Calculated properties

Compound	Space group	Method	Result
orthorhombic BiIn2Te	Cmcm, no. 63	HSE06 hybrid DFT	calculated band gap with spin-orbit coupling 0.00 eV
rhombohedral BRh2Zn	R3m, no. 160	r2SCAN meta-GGA	quadrupole coupling size (B) 0.164 MHz; highest NQR line (B) 0.082 MHz
Nd2(C2O4)(HPO3)2·4H2O	P-1	r2SCAN meta-GGA	elastic constant (C45) -2.8 GPa; elastic constant (C46) 0.7 GPa; elastic constant (C56) 1.5 GPa
orthorhombic Al8MoRh2	Immm, no. 71	r2SCAN meta-GGA	volume 15.0 Å³ per atom
NiAuGa4	P4/mmm	r2SCAN meta-GGA	electrons per atom (filled shells, Ga 4p) 2.1; band centre from the Fermi level (filled shells, Ga 4p) -3.91 eV
tetragonal GeLaNi2P	I4mm, no. 107	r2SCAN meta-GGA	mean Bader basin volume (La) 20.2 Å³; mean Bader basin volume (Ni) 12.9 Å³; mean Bader basin volume (Ge) 17.7 Å³; mean Bader basin volume (P) 18.1 Å³
monoclinic Ca2CeO6V	P21/c, no. 14	r2SCAN+U	volume 12.8 Å³ per atom
tetragonal Bi2SnY	P4/mmm, no. 123	r2SCAN+rVV10	nearest neighbours (Bi–Bi) 3.13 Å; nearest neighbours (Y–Sn) 3.22 Å
monoclinic MgPd2Zn2	C2/m, no. 12	r2SCAN meta-GGA	absorption of a small sphere in water (400 to 700 nm) 28 μm²/μm³; absorption of a small sphere in water (700 to 1350 nm) 3.8 μm²/μm³
BaLaON	Pmc21	r2SCAN meta-GGA	r2SCAN gap without the coupling 1.48 eV
GaSnS2	I4/mcm	r2SCAN meta-GGA	interband ε2 (3 eV) 3.9; interband ε2 (5 eV) 11
monoclinic NH4CN7	P21, no. 4	r2SCAN+rVV10	energy of formation 0.13 eV per atom
rhombohedral BaGa2O7Sb2	R32, no. 155	r2SCAN meta-GGA	electron density of states mass 3.5 m_e; effective density of conduction states at 300 K 1.7e+20 per cm³; distance to the next conduction band 1.07 eV; hole mass 1.9 m_e; hole density of states mass 2.0 m_e; effective density of valence states at 300 K 7.1e+19 per cm³
tetragonal CuFeSi2Y	I-4m2, no. 119	r2SCAN meta-GGA	bulk modulus 123 GPa
monoclinic Br3GaLiNa	P21/m, no. 11	HSE06 hybrid DFT	calculated least direct gap 4.03 eV; calculated band gap with spin-orbit coupling 3.96 eV
monoclinic Co3Ga3Ni2	Pm, no. 6	r2SCAN meta-GGA	calculated band gap 0.00 eV